PBE0-D3(BJ)/SMD//B3LYP-D4 with 12 explicit outer waters predicts that the aqueous-phase conversion of [Al(H2O)6]³⁺ to [Al(C9H6NO)(H2O)4]²⁺ by uptake of C9H6NO⁻ and loss of 2 H2O (ligand, in any protonation state: 8-hydroxyquinolinate) (remark: the same calculation in ωB97M-V/SMD missed its lab check; the method's mean absolute error on like measurements is 3.3 log units) has a log10 of the association constant at 25 °C of 12.5.